Simulation summary

A (001)-oriented surface of Pt₃Cu₄ [No. 139] (12.1 Å film) was studied in DFT-HSE06 (remark: doubtful: it includes the strain energy of another functional's geometry), where its E_surf equals 1.9 J/m². The point defect V(Ca)× (10-fold site) in Ca₂Zn₂As₃ [No. 2] (28-atom cell, from the pure elements) was studied in DFT-HSE06 (remark: doubtful: it includes the strain energy of another functional's geometry), where its defect formation energy equals 4.2 eV. A (001)-oriented surface of Au₅Zn₂Al₂ [No. 12] (5.2 Å film) was studied in DFT-PBEsol, where its work function φ equals 4.7 eV. The point defect N(O) in Sr₂ZrMnO₆ [No. 225] (1 in 24) was studied in PBEsol+DMFT (remark: not the ground state), where its long-time d-shell moment in the paramagnet (maximum over sites) equals 2.943 μ_B and its max. instantaneous d moment equals 3.145 μ_B.